Computed values

Task: estimate the r2SCAN+rVV10 result for the reaction O-H* + SiH2Me2 → O-SiHMe2* + H2 (first ligand exchange) on monoclinic HfO2(-111) bearing 2.3 terminal OH and 2.3 bridging OH per nm² (hydroxylated) (cell area 1.31 nm²) (remark: other bonds change too).
Answer: H–H separation in the transition state (bond formed in the reaction) 0.95 angstrom, saddle-point distance R(Si···O) of the bond formed in the reaction 1.70 angstrom, saddle-point distance R(O···H) of the bond broken in the reaction 1.29 angstrom, saddle-point distance R(Si···H) of the bond broken in the reaction 1.86 angstrom and lower limit of the transition-state imaginary vibrational frequency 734 cm-1

Task: estimate the r2SCAN+rVV10 result for the reaction N-Ta(NMe2)4* + H → N-Ta(NMe2)3(NMeCH2)* + H2 (hydrogen abstraction by a radical; following N-H* + Ta(NMe2)5 → N-Ta(NMe2)4* + HNMe2; the grafted Ta is bonded to one N of the surface) on θ-TaN(0001) with 1 ML NH on the bulk-continuation N sites (0.89 nm² supercell).
Answer: d(H–H) at the TS (bond formed) 1.17 angstrom, transition-state interatomic distance of the C–H bond broken in the reaction 1.20 angstrom and lower limit of the transition-state imaginary frequency 597 cm-1